Computed values

[HSE] FeO (C2/c): calculated smallest direct gap = 2.26 eV
[HSE] C10H7ClN4 (P-1): calculated smallest direct gap = 3.98 eV, calculated energy gap including spin-orbit interaction = 3.98 eV